Simulation summary

Within AM05, Lu3Cu2AgO6 [C2/m] (remark: doubtful: it includes the strain energy of another functional's geometry) is found to have an energy relative to the composition-weighted average of LuCuO2 and LuAgO2 in their R-3m forms of 12.35 meV atom⁻¹.